Zn₂SeS in Cm, No. 8 by GLLB-SC => calculated band gap 2.93 eV
ZrTiO₄ in C2/m, No. 12 by GGA-PBEsol => mean atomic volume 13.2 Å³ per atom
Ga₂PAs, slab model of the (100) surface, about 8 Å thick ({11-20} on the underlying hexagonal axes), with Sb for the outermost As by GGA-PBE => electron affinity χ 3.76 eV
Zr₄Co₄Bi₃Sb in P4̄3m, No. 215 by GGA-PBEsol => ρ_calc 9.821 g/cm3, mean NN distance 2.634 Å, unit-cell edge length a 6.110 Å, mean separation ⟨d⟩ between bismuth and its 4 closest neighbors 2.658 Å, mean separation ⟨d⟩ between antimony and its 4 closest neighbors 2.610 Å
In₂CN(112̄0) in R3̄m, No. 166, 8.4 Å film by GGA-PBE => mean NN distance 2.303 Å, film thickness measured between the outermost atomic centers 6.586 Å, shortest interatomic distance 2.222 Å
ReO₃ in P6₃22, No. 182, Re-site Nb (Nb_Re), under +1.5% of biaxial strain in the (0001) plane, 1 in 6 by r²SCAN => ΔE_sub -3.44 eV
NbO₂, neutral Nb vacancy (V_Nb) in a sheet, under +1% of biaxial strain in its plane, 36-atom cell, Nb-rich by r²SCAN (remark: doubtful: it includes the strain energy of another functional's geometry) => formation energy E_f 1.97 eV
SnBiSbTe₄, neutral Sb vacancy (V_Sb) in a sheet, 28-atom cell by GGA-PBE (remark: doubtful: the moment doesn't fit the electron count, so bands are partly filled on this k-mesh) => net spin magnetic moment per cell 0.760 μ_B, maximum site-projected spin moment 0.063 μ_B